We ran LDA on CuGaF<sub>4</sub> (No. 215) (P = 4 GPa) and found that its N(E) within ~0.2 eV of E<sub>F</sub> is 1.295 states/eV per atom.
We ran BEEF-vdW on Cd<sub>4</sub>SnSe<sub>5</sub> (No. 139) and found that its N(E) within ~0.2 eV of E<sub>F</sub> is 0.157 states/eV per atom.
When MoPt<sub>2</sub>Se<sub>6</sub> (No. 12) is calculated with PBEsol+SOC, the N(E) within ~0.2 eV of E<sub>F</sub> is 0.463 states/eV per atom, the largest on-site spin moment is 1.387 μ_B and the maximum on-site orbital magnetic moment (absolute value) is 0.048 μ_B.
We ran HSE06 on BaCoRh<sub>4</sub>P<sub>2</sub> (No. 71) and found that its N(E) within ~0.2 eV of E<sub>F</sub> is 0.249 states/eV per atom.
When A15-type V<sub>3</sub>Ge (under uniaxial strain of +1% in the [110] direction) is calculated with vdW-DF3-opt1, the N(E) within ~0.2 eV of E<sub>F</sub> is 1.538 states/eV per atom, the strain energy E<sub>s</sub> is -0.075 meV/atom and the σ<sub>uniaxial</sub> (tensile > 0) is 0.950 GPa.
When Cu<sub>2</sub>AuSn<sub>4</sub> (No. 166) (P = 2.5 GPa) is calculated with MS-PBEl, the N(E) within ~0.2 eV of E<sub>F</sub> is 0.376 states/eV per atom.
When Fe<sub>2</sub>WCSn (No. 123) (ε<sub>biax</sub> = +2% in the (001) plane) is calculated with BLYP, the N(E) within ~0.2 eV of E<sub>F</sub> is 0.616 states/eV per atom, the spin polarisation near the Fermi level is -49.83 % and the largest on-site spin moment is 1.966 μ_B.
We ran LDA on Mn3Si (P63/mmc) (spins parallel) and found that its N(E) within ~0.2 eV of E<sub>F</sub> is 1.658 states/eV per atom, its spin polarisation near the Fermi level is 24.94 % and its largest on-site spin moment is 0.641 μ_B. As measured, Mn3Si (DO3, Fm-3m) has an ordered moment of 0.19 μB (for Mn, A,C site).
When MoIr<sub>2</sub>Co (No. 38) is calculated with PBEsol, the N(E) within ~0.2 eV of E<sub>F</sub> is 0.733 states/eV per atom, the spin polarisation near the Fermi level is 2.56 %, the VRH shear modulus G is 178.0 GPa, the aggregate Young's modulus Y (VRH) is 453.8 GPa, the largest on-site spin moment is 0.545 μ_B and the ν<sub>H</sub> is 0.275.
We ran rev-vdW-DF2 on CdInN (No. 129) and found that its N(E) within ~0.2 eV of E<sub>F</sub> is 0.163 states/eV per atom.
When TiRu<sub>5</sub>Al<sub>4</sub> (No. 123) (P = 2.5 GPa) is calculated with LAK, the N(E) within ~0.2 eV of E<sub>F</sub> is 0.670 states/eV per atom.
We ran vdW-DF-C09 on Mo<sub>4</sub>CrMn<sub>3</sub> (No. 123) and found that its N(E) within ~0.2 eV of E<sub>F</sub> is 1.271 states/eV per atom and its largest on-site spin moment is 0.004 μ_B.
When SbS<sub>2</sub>H (No. 160) is calculated with r2SCAN, the N(E) within ~0.2 eV of E<sub>F</sub> is 0.626 states/eV per atom and the average v<sub>F</sub> is 4.369 10⁵ m/s.
We ran WC on PdAl6 (P4/mmm) and found that its N(E) within ~0.2 eV of E<sub>F</sub> is 0.414 states/eV per atom.
When Rb2LiCdF6 (Fm-3m) is calculated with optB88-vdW, the N(E) within ~0.2 eV of E<sub>F</sub> is 0.860 states/eV per atom.
We ran WC on MgLu<sub>3</sub>Rh<sub>3</sub>Cu<sub>2</sub> (No. 38) and found that its N(E) within ~0.2 eV of E<sub>F</sub> is 0.418 states/eV per atom.
When NbIrCo<sub>2</sub> (No. 38) (uniaxially strained by +2% along [010], zero transverse strain) is calculated with r2SCAN, the N(E) within ~0.2 eV of E<sub>F</sub> is 0.776 states/eV per atom, the strain energy E<sub>s</sub> is 6.993 meV/atom and the σ<sub>uniaxial</sub> (tensile > 0) is 8.728 GPa.
When Ti<sub>8</sub>Cr (No. 139) is calculated with r2SCAN, the N(E) within ~0.2 eV of E<sub>F</sub> is 1.699 states/eV per atom.
We ran LDA (VWN) on LaIr<sub>2</sub>SnSi (No. 107) and found that its N(E) within ~0.2 eV of E<sub>F</sub> is 0.365 states/eV per atom.
When Sc<sub>3</sub>Pt<sub>2</sub>Ga (No. 71) (ε<sub>biax</sub> = +0.5% in the (010) plane) is calculated with PBEsol, the N(E) within ~0.2 eV of E<sub>F</sub> is 0.543 states/eV per atom, the strain energy E<sub>s</sub> is 0.341 meV/atom and the mean biaxial stress (tension positive) is 0.723 GPa.
When Pd<sub>5</sub>Cu<sub>4</sub> (No. 139) is calculated with OFR2, the N(E) within ~0.2 eV of E<sub>F</sub> is 0.788 states/eV per atom.
When PtPd<sub>3</sub>P (No. 12) is calculated with r2SCAN, the N(E) within ~0.2 eV of E<sub>F</sub> is 0.405 states/eV per atom.
We ran vdW-DF-cx on SrPd<sub>3</sub>Ge (No. 74) and found that its N(E) within ~0.2 eV of E<sub>F</sub> is 0.416 states/eV per atom.
When I (I4/mmm) is calculated with r2SCAN+D3(BJ), the N(E) within ~0.2 eV of E<sub>F</sub> is 0.481 states/eV per atom.
We ran r2SCAN on Nb4AlGa (Cmmm) and found that its N(E) within ~0.2 eV of E<sub>F</sub> is 0.980 states/eV per atom.
When Ru<sub>9</sub>Pt (No. 187) (P = 10 GPa) is calculated with PBEsol, the N(E) within ~0.2 eV of E<sub>F</sub> is 0.819 states/eV per atom.
We ran HSE06 on TaMnPd6 (P4/mmm) and found that its N(E) within ~0.2 eV of E<sub>F</sub> is 0.194 states/eV per atom, its spin polarisation near the Fermi level is 17.97 % and its largest on-site spin moment is 4.500 μ_B.
We ran r2SCAN on Au<sub>5</sub>SbS<sub>4</sub> (No. 2) and found that its N(E) within ~0.2 eV of E<sub>F</sub> is 0.048 states/eV per atom.
When TaRhNi<sub>4</sub> (No. 216) is calculated with r2SCAN, the N(E) within ~0.2 eV of E<sub>F</sub> is 1.026 states/eV per atom.
We ran r2SCAN on NiCu<sub>3</sub>Ru<sub>5</sub> (No. 44) (ε<sub>biax</sub> = +1% in the (001) plane) and found that its N(E) within ~0.2 eV of E<sub>F</sub> is 0.947 states/eV per atom, its strain energy E<sub>s</sub> is 3.167 meV/atom and its mean biaxial stress (tension positive) is 4.072 GPa.
When Fe<sub>2</sub>Pt<sub>2</sub>PdMn<sub>2</sub>Ni (No. 12) is calculated with r2SCAN+rVV10, the N(E) within ~0.2 eV of E<sub>F</sub> is 0.485 states/eV per atom, the spin polarisation near the Fermi level is -47.92 % and the largest on-site spin moment is 4.000 μ_B.
When NpH2 (Fm-3m) (+0.8% biaxial strain in the (001) plane) is calculated with r2SCAN (remark: not the ground state), the N(E) within ~0.2 eV of E<sub>F</sub> is 0.897 states/eV per atom, the average v<sub>F</sub> is 1.734 10⁵ m/s, the spin polarisation near the Fermi level is 65.21 % and the largest on-site spin moment is 3.553 μ_B.